First-principles data

| Compound | Space group | System | Method | Remark | Result |
|---|---|---|---|---|---|
| a-InGaZnO$_4$ at a low density of 5.53 g/cm³ | - | In atom (with a share of the trapped electrons; neighbours O at 2.14, 2.20, 2.20 and 2.47 Å; nearest metal Ga at 2.60 Å; 1.71 Å from the defect) at an O vacancy (charge 0; the missing O was bonded to 1 In and 2 Ga; nearest metals Ga at 1.5 Å, In at 1.7 Å, Ga at 2.5 Å, Zn at 3.3 Å and In at 3.4 Å) | r²SCAN | not checked against measurements; a learned potential made the glass; with the core hole its sign may differ | initial-state In 1s binding-energy shift (relative to its element's mean in the defect-free film) 0.23 eV; initial-state In 1s binding-energy shift (relative to the same atom without the defect) -0.16 eV |
| gas-phase dissociation Ru(allyl)Br(CO)2 → Ru(allyl)Br(CO) + CO | - | - | r2SCAN-D4//ωB97X-D3(BJ) | not checked against measurements | bond dissociation energy at 0 K 1.41 eV |
| α-Al$_2$O$_3$(0001) surface without adsorbates | - | band of the rock of CH3 bonded to N (the 3rd highest in wavenumber of 3 such; 2 modes per cell) at the reacting site after the step SiMe3(NMe2) → SiMe3* + NMe2*, simulation cell of 1.4 nm² | PBEsol | not checked against measurements; the product may have lower forms; rough, from few k-points | infrared intensity (per cell, summed over both in-plane directions) 1.4 km/mol |
| Si(111) with a single hydrogen atom chemisorbed on each first-layer silicon atom | - | etch step (*Si)3Si• + CH3Cl(g) → (*Si)3SiCl + CH3(g) (the dangling bond taking Cl from CH3Cl), in-plane cell area of 1.15 nm² | transition-state theory on HSE06-D3(BJ)//r2SCAN+rVV10 with a ωB97M-V cluster correction | r2SCAN+rVV10 missed its lab check on barriers; semilocal DFT tends to lower or remove radicals' barriers | log10 of the rate of crossing the barrier in s⁻¹ (from the gas at 1 Torr, per free site, 25 °C) -2.5; log10 of the rate of crossing the barrier in s⁻¹ (from the gas at 1 Torr, per free site, 250 °C) 0.1; log10 of the rate of crossing the barrier in s⁻¹ (from the gas at 1 Torr, per free site, 600 °C) 1.8; log10 of the rate constant of crossing the barrier in s⁻¹ (from the adsorbed state, 25 °C) 3.4; log10 of the rate constant of crossing the barrier in s⁻¹ (from the adsorbed state, 250 °C) 7.3 |
| Sn at the coincidence interface of Mo(001) with TiN(001) | - | most stable site, one solute atom per 0.79 nm², matched at 8:9 surface cells, rotated by 45°, TiN strained by -0.7% and -0.7% | r²SCAN | an idealized interface, with no sites tried inside the TiN | shortest Sn-Mo distance from the solute 2.75 Å; shortest Sn-Ti distance from the solute 2.79 Å; shortest Sn-N distance from the solute 3.36 Å; Bader charge of the Sn solute -0.51 e; Voronoi volume of the Sn solute 17.4 Å³ |
| amorphous SiO2 with 4.1 OH per nm² | - | etch step (*O)2SiF2 + HF(g) → (*O)SiF3 + *OH (HF breaking the Si-O back bond, with a neighbouring group of the surface as the proton's relay; once the site has reacted with 1 HF), at a site where one Si atom starts bonded to F at 1.57, F at 1.58, O at 1.59, O at 1.61 Å, 1.45 nm² cell | ωB97M-V//r2SCAN+rVV10 | not checked against measurements; one patch of a glass that a learned potential made; one site of one small amorphous model; the surface is metastable, as it has a lower form | adsorption energy before reaction (negative if bound) -0.60 eV; reaction energy (from the separated reactants to the product) -0.42 eV; reaction energy (from the separated reactants to the product, at the best site found) -0.62 eV |
| gas-phase reaction ZnMe(CH2tBu) → ZnMe + CH2tBu | - | - | ωB97M(2)//PBE0-D3(BJ) | the same calculation in ωB97M-V missed its lab check | bond dissociation enthalpy at 298 K 303.3 kJ/mol |
| cyclic C(CHCH)CHCHCHCH adsorbed on the Mo(110) surface | - | - | RPBE//rev-vdW-DF2 | the same calculation in rev-vdW-DF2 missed its lab check | formation energy (against CH4(g) and H2(g)) 7.40 eV |
| thermal ALD of RuAl on Al-terminated RuAl(100) from Ru(chd)(CO)3, then Al(CH3)3 | - | doses: 10 Pa for 2 s then 100 Pa for 10 s, with 5 s purges, chd: 1,3-cyclohexadiene | a mean-field microkinetic model on rev-vdW-DF2 (worse than guessing on published processes) | this model missed its lab check; growth from the precursor alone may be false; the model has no sink for the precursor's carbon, so any that stays limits growth; no growth of RuAl, with solid Al2O3 favoured; that may be false, as this functional puts deposition too far uphill; not yet steady | net Al growth per cycle (300 °C) 0.033 atoms/nm²; net Ru growth per cycle (300 °C) 0.00 atoms/nm² |
| 4-layer stack of H-MoTe2 in AbA BcB CbC BaB stacking | - | stacking sequence read from the bottom up, capital letters denote anions | rev-vdW-DF2 with spin-orbit coupling | not checked against measurements | mean electrostatic potential at layer 2's atoms minus layer 1's (from the bottom) -47.4 mV; mean electrostatic potential at layer 3's atoms minus layer 2's (from the bottom) -3.9 mV; mean electrostatic potential at layer 4's atoms minus layer 3's (from the bottom) -63.6 mV |
| T-phase (P42/nmc) HfO$_2$ (100) film with 8 layers of metal ions and vacuum on both sides | - | orientation given for a 3.6 × 3.6 × 5.2 Å bulk cell, 1×2 slab cell, adsorbate-free | r2SCAN+rVV10 | not checked against measurements; it may have no barrier to the lower form; only metastable | effective coordination number in cation layer 7 (counted from the face with the higher vacuum level) 6.5; effective coordination number in cation layer 8 (counted from the face with the higher vacuum level) 5.6 |
| vacancy-compensated Nd-doped HfO$_2$ (monoclinic, P21/c) with 6.25% Nd on cation sites and 1.56% vacancies on O sites | - | epitaxially strained to the (111) plane of the polar phase at +2% biaxial strain, in its own lowest-energy orientation, single Hf$_{30}$Nd$_2$O$_{63}$ SQS | r2SCAN+rVV10 | not checked against measurements | shortest edge of the pseudocubic cell 4.969 Å; middle edge of the pseudocubic cell 5.124 Å; longest edge of the pseudocubic cell 5.319 Å |
| gaseous MgI(NH2) | - | name: amidoiodomagnesium | CCSD(T)//ωB97X-D3(BJ) | not checked against measurements | vertical ionization energy 9.05 eV; adiabatic ionization energy 8.84 eV; vertical electron affinity 0.23 eV; adiabatic electron affinity 0.79 eV; anion vertical detachment energy 1.49 eV |
| alpha-tin monoxide | P4/nmm | Cu$_{\mathrm{i}}$, chemical potentials referenced to the elemental phases | rev-vdW-DF2 with HSE06 band edges | an unsure finite-size correction; a lower state may be missing; not checked against measurements | formation energy with Fermi level in mid gap 2.05 eV; most stable charge with Fermi level in mid gap 1 e |
| cubic boron nitride | - | O$_{\mathrm{N}}$, N↑ − N↓ equivalent to 0 μB at q = +1 and 1 μB at q = 0 | DD-r2SCAN | one charge is never the lowest (negative U) | mass-weighted displacement ΔQ between the charge states (+1/0) 1.57 amu^½ Å; largest displacement of an atom between the charge states (+1/0) 0.34 Å |
| tetragonal Lu$_2$MgGe$_2$ | P4/mbm | - | r²SCAN | - | lattice constant a 7.100 Å; lattice constant c 4.138 Å |
| NiAl(110) slab, Al/Ni-terminated, with adsorbed atomic Cl | - | - | rev-vdW-DF2 | this method missed its lab check | adsorption energy (negative if bound) -3.32 eV; formation energy (against HCl(g) and H2(g)) -1.05 eV |
| 4H-silicon carbide | - | Cr$_{\mathrm{Si}}$, 4H polytype, charge -2, spin 2, on the quasi-cubic site of Si, about C3v symmetry, nucleus: Si with 4 C at 1.81 to 1.90 Å, 3.08 Å from the atom with the most spin, mean of 6 alike | PBEsol on HSE06 geometries | - | net spin on the atom (in its Voronoi cell) 0.043 electrons |
| amorphous indium gallium zinc oxide with an atomic ratio of In:Ga:Zn = 2:1:1 | - | 13 O atoms (those within 4 Å of the defect) at an O vacancy (charge +2; the missing O was bonded to 2 Ga and 1 Zn; nearest metals Zn at 2.0 Å, Ga at 2.2 Å, Ga at 2.3 Å, Ga at 2.5 Å and Ga at 3.3 Å) | r²SCAN | not checked against measurements; a learned potential made the glass; without the cell's charged background, about 0.2 eV higher per unit of positive charge | mean initial-state O 1s binding-energy shift (relative to the same atoms without the defect) 0.36 eV |
| SiBr$_3$Cl(a) → SiBr$_3$(a) + Cl(a) on the Si-terminated (112) face of the tetragonal polymorph of MoSi$_2$ | - | - | rev-vdW-DF2 | not checked against measurements | reaction energy (each species adsorbed separately) -1.52 eV |
| quartz-type germanium dioxide | - | In$_{\mathrm{Ge}}$, chemical potentials referenced to the elemental phases | HSE06 | not converged with the cell's size; not checked against measurements | formation energy with Fermi level at valence band top (charge +3) -1.28 eV |
| amorphous WO3 with 4.1 OH per nm² (a model of tungsten's native oxide) versus methylated amorphous SiO2 (a model of SiOCH), with 2.8 Si-CH3 and 1.4 OH per nm² | - | initial uptake of bis(ethylcyclopentadienyl)ruthenium after the inhibitor trimethoxy(propyl)silane (100 Pa; a layer with a one-molecule gap in each cell wherever it stays), precursor pressure at the surface 10 Pa | transition-state theory on HSE06-D3(BJ)//r2SCAN+rVV10 (no better than guessing on published processes) | r2SCAN+rVV10 missed its lab check on sticking probabilities; first steps on ideal surfaces, not a film's selectivity; one patch of a glass that a learned potential made; the limits are for a further step that takes 1 s or no time; the slab may have a lower form; this approach missed its lab check on selectivity; uptake on SiOCH may be too high; uptake on oxidised W is rough | lower limit of log10 of the uptake rate on oxidised W over that on SiOCH (150 °C) 9.5; upper limit of log10 of the uptake rate on oxidised W over that on SiOCH (150 °C) 12.8 |
| β-Ga2O3 (C2/m) with Ta on 1.67% of the Ga sites (6.3×10²⁰ cm⁻³) | - | periodic array of neutral dopants, site beside 6 O, at the undoped r2SCAN lattice, site symmetry m | r²SCAN | not checked against measurements | mean nearest-neighbor distance of Ta 2.053 Å; shortest nearest-neighbor distance of Ta 1.969 Å; longest nearest-neighbor distance of Ta 2.145 Å; displacement of Ta from the lattice site 0.04 Å; magnetic moment per dopant 0.98 μB; mean nearest-neighbor distance of the replaced atom in the undoped host 1.998 Å |
| reaction Ti(N(CH3)2)N* → TiN* + N(CH3)2* on N/Ti-terminated TiN(100) | - | - | RPBE//rev-vdW-DF2 | this method puts whole depositions too far uphill | reaction energy (each species adsorbed separately) 1.09 eV |